First-principles data

Formula, Symmetry, System, Method, Remark, Result
Re2RuB2, P4/mbm, -, r2SCAN, -, D(E) averaged from about 0.4 eV below to about 0.4 eV above E_F 0.546 states/eV per atom
Co3RuSi8, Pm-3m, -, r2SCAN, -, D(E) averaged from about 0.4 eV below to about 0.4 eV above E_F 0.383 states/eV per atom
TaMo, Cmmm, "Sc-for-Ta substitution, substituted fraction x = 1/16", r2SCAN, -, D(E) averaged from about 0.4 eV below to about 0.4 eV above E_F 0.744 states/eV per atom
tetragonal Nb4N3, -, "O-for-N substitution (site 1 of 2), 16.7% O doping", PBE, -, D(E) averaged from about 0.4 eV below to about 0.4 eV above E_F 0.371 states/eV per atom
MnFe2NiB2, Fmm2, -, r2SCAN, -, D(E) averaged from about 0.4 eV below to about 0.4 eV above E_F 0.520 states/eV per atom; spin polarisation near the Fermi level -11.14 %; largest on-site spin moment 2.573 μ_B
Ag2MgZn3, Cmcm, -, PBEsol, -, D(E) averaged from about 0.4 eV below to about 0.4 eV above E_F 0.222 states/eV per atom; highest zone-center phonon frequency of the computed cell 376.6 cm^-1
Mo2Co2Ni, I4/mmm, -, r2SCAN, -, D(E) averaged from about 0.4 eV below to about 0.4 eV above E_F 0.829 states/eV per atom; spin polarisation near the Fermi level -35.29 %; largest on-site spin moment 1.764 μ_B
rock salt columbium carbide, -, "neutral vacant C site, 32-atom simulation cell", PBE, -, D(E) averaged from about 0.4 eV below to about 0.4 eV above E_F 0.382 states/eV per atom
Ir4Mn3Al, Im-3m, "Si substituting for Mn, 1 in 12", PBEsol, -, D(E) averaged from about 0.4 eV below to about 0.4 eV above E_F 0.570 states/eV per atom; spin polarisation near the Fermi level 63.01 %; total magnetization of the cell 44.62 μ_B; largest on-site spin moment 3.452 μ_B
Si5C3Ge2, Cm, "neutral Ge-on-Si antisite (site 1 of 5), 30-atom cell", PBEsol, -, D(E) averaged from about 0.4 eV below to about 0.4 eV above E_F 0.172 states/eV per atom
BeZrB, P-6m2, "Sc substituting for Zr, 1 in 8", r2SCAN, -, D(E) averaged from about 0.4 eV below to about 0.4 eV above E_F 0.399 states/eV per atom
Ba2TiNbO6, Cmmm, -, r2SCAN+D3(BJ), -, D(E) averaged from about 0.4 eV below to about 0.4 eV above E_F 0.225 states/eV per atom
ZrWS4, P-6m2, "In-for-Zr substitution, substituted fraction x = 1/4", GFN1-xTB (tight binding), doubtful: it relaxed to a cell whose proportions differ from the given one's by over 8%, D(E) averaged from about 0.4 eV below to about 0.4 eV above E_F 0.214 states/eV per atom
AuSn, Cmcm, "neutral vacant Au site, -1.5% biaxial strain in the (11-20) plane, 32-atom supercell", r2SCAN, -, D(E) averaged from about 0.4 eV below to about 0.4 eV above E_F 0.354 states/eV per atom
PbSi5, P3m1, "Ga-for-Pb substitution, substituted fraction x = 1/4", PBE, -, D(E) averaged from about 0.4 eV below to about 0.4 eV above E_F 0.110 states/eV per atom
molybdenum mononitride, P31c, "C-for-N substitution (site 2 of 2), substituted fraction x = 1/16", LDA, -, D(E) averaged from about 0.4 eV below to about 0.4 eV above E_F 0.426 states/eV per atom
L12 NbZn3, Pm-3m, "Al-for-Zn substitution, substituted fraction x = 1/24", PBEsol, -, D(E) averaged from about 0.4 eV below to about 0.4 eV above E_F 0.329 states/eV per atom
Ge2SiC, P-4m2, "Al-for-Ge substitution, substituted fraction x = 1/16", GFN1-xTB (tight binding), -, D(E) averaged from about 0.4 eV below to about 0.4 eV above E_F 0.172 states/eV per atom
HfNbTi2O8, P1, "neutral Nb-on-Ti antisite (site 1 of 2), 36-atom cell", r2SCAN, doubtful, D(E) averaged from about 0.4 eV below to about 0.4 eV above E_F 0.227 states/eV per atom
Nb2CP, P63/mmc, -, PBEsol, -, D(E) averaged from about 0.4 eV below to about 0.4 eV above E_F 0.341 states/eV per atom
BaCu2As2, I4/mmm, -, PBE, -, D(E) averaged from about 0.4 eV below to about 0.4 eV above E_F 0.420 states/eV per atom
skutterudite LaOs4P12, -, -, PBEsol, doubtful, D(E) averaged from about 0.4 eV below to about 0.4 eV above E_F 0.235 states/eV per atom
In8N7As, Cm, -, PBE+rVV10L, -, D(E) averaged from about 0.4 eV below to about 0.4 eV above E_F 0.058 states/eV per atom
Pt3PdSi2, C222, "neutral vacant Pt site (site 3 of 3), 24-atom simulation cell", LDA, -, D(E) averaged from about 0.4 eV below to about 0.4 eV above E_F 0.346 states/eV per atom